DFT (r2SCAN) run on Au at the Σ19 (116)[1-10] symmetric tilt grain boundary in bcc Mo, one solute atom per 0.61 nm² (remark: not checked against measurements) finished: free surface segregation energy E_seg (bulk Mo substitutional reference, as-cleaved solute site, exothermic negative) = -2.06 eV